Computed values

Within PET-OMAD-S+D3(BJ) (machine-learned potential), Al2NP (space group P3m1) is found to have a V/N of 14.6 A^3/atom.

V2HfSi (space group Fm-3m, #225) was studied in MACE-MPA-0 (machine-learned potential), where its V/N equals 14.9 A^3/atom.